Computed values

With TASK, we obtain for an O vacancy with Mg in place of Hf beside it near the interface of amorphous HfO2 on amorphous SiO2 (distance from interface 1 into the amorphous HfO2: 0.3 Å) (remark: one site in one model; the same calculation in HSE06 missed its lab check) a transition level above valence band of amorphous HfO2 (0/-2) of 4.16 eV.